First-principles data

At the DFT-r2SCAN level, substitutional Ce on the Si site (CeSi) in beta-Si3N4 (P63/m) (remark: this charge state isn't settled) shows a Ce–N nearest-neighbour bond length for charge +2 of 2.15 Å and an off-center displacement of Ce (charge state +2) of 2.10 Å.